Calculated properties

## monoclinic SnTa2O6 [C2/m]
HISS results
theoretical band gap: 3.80 eV

## monoclinic Ga2MgSe2Te2 [C2]
MS2 results
theoretical band gap: 1.90 eV

## (11-20) trigonal CaBaLi2P2 surface [P-3m1], d_slab = 11.0 Å
DFT-HSE06 results
theoretical band gap: 1.75 eV

## (010) monoclinic MnCuSrTe3 surface [P2_1/m], d_slab = 8.3 Å
optPBE-vdW results
theoretical band gap: 0.00 eV

## (11-20) rhombohedral AuCs5As2 surface [R-3m], d_slab = 12.3 Å
DFT-r2SCAN results
theoretical band gap: 0.46 eV

## (100) tetragonal NbRbFr2Te4 surface [I-42m], d_slab = 9.2 Å
HSEsol results
remark: doubtful: the cells may differ in a second way, such as a distortion that only some of them made, so their differences needn't come from the stated change
theoretical band gap: 1.93 eV

## D019 Ti3Sn [P63/mmc], (10-10) surface, 5.1 Å film
HSEsol results
theoretical band gap: 0.00 eV

## (100) tetragonal MnMgP surface [P4/nmm], d_slab = 3.7 Å
r2SCAN+SOC results
theoretical band gap: 0.00 eV

## tetragonal RuSrGe3 [I4mm]
HISS results
theoretical band gap: 0.00 eV

## tetragonal RhV7 [I4/mmm]
rMS-RPBEl results
theoretical band gap: 0.00 eV

## YCoSb2 [P4/nmm], (100) surface, 8.5 Å film
HSEsol results
theoretical band gap: 0.00 eV

## monoclinic AgCa5 [C2/m]
DFT-PBEsol results
theoretical band gap: 0.00 eV

## tetragonal Ga3AlMg4Ba4 [I4mm]
DFT-HSE06 results
theoretical band gap: 0.00 eV

## (101) tetragonal RhRuZr4 surface [P4/mmm], d_slab = 9.4 Å
DFT-HSE06 results
theoretical band gap: 0.00 eV

## orthorhombic Zr4CN2 [Imma]
vdW-DF-C09 results
theoretical band gap: 0.00 eV

## Ta2NbAsP2 [Amm2]
DFT-HSE06 results
theoretical band gap: 0.00 eV

## tetragonal TaNiO4 [I4_1md]
DFT-PBEsol results
theoretical band gap: 0.36 eV

## monoclinic Hg3ZnCu2B2Se8 [C2]
DFT-HSE06 results
theoretical band gap: 0.95 eV

## (100) monoclinic Cu4Ni3 surface [C2/m], d_slab = 5.4 Å
DFT-PBEsol results
theoretical band gap: 0.00 eV

## rhombohedral Nb2CSb [R-3m]
DFT-HSE06 results
theoretical band gap: 0.00 eV

## Ca2LaTaO6 [C2/m], (010) surface, 11.7 Å film
DFT-HSE06 results
theoretical band gap: 4.15 eV

## (001) orthorhombic CoZrGe surface [Pnma], d_slab = 7.1 Å
DFT-HSE06 results
theoretical band gap: 0.00 eV

## (110) cubic BiZnCu surface [F-43m], d_slab = 4.4 Å
DFT-r2SCAN results
theoretical band gap: 0.00 eV

## (010) monoclinic TaYbO4 surface [P2/c], d_slab = 5.3 Å
DFT-r2SCAN results
remark: 4f levels left out
theoretical band gap: 5.30 eV

## (10-10) trigonal Co3Mn2Ge surface [P-3m1], d_slab = 10.4 Å
DFT-HSE06 results
theoretical band gap: 0.00 eV

## (11-20) rhombohedral Zn2CdMgTe4 surface [R3m], d_slab = 11.0 Å
BEEF-vdW results
theoretical band gap: 1.65 eV

## hexagonal Ga3Rh2RuSc3 [P-62m]
BEEF-vdW results
theoretical band gap: 0.00 eV

## (001) tetragonal In2Ba4O surface [I4_1/amd], d_slab = 22.8 Å
DFT-HSE06 results
theoretical band gap: 0.00 eV

## (11-20) hexagonal TiHfN2 surface [P6_3/mmc], d_slab = 4.6 Å
DFT-PBEsol results
theoretical band gap: 0.00 eV

## orthorhombic PtV2 [Fmmm]
DFT (LDA) results
theoretical band gap: 0.00 eV

## orthorhombic InNiSr [Pnma]
DFT-PBEsol results
theoretical band gap: 0.00 eV

## (010) orthorhombic AlInSr3Si2 surface [Imm2], d_slab = 11.9 Å
DFT-HSE06 results
theoretical band gap: 0.00 eV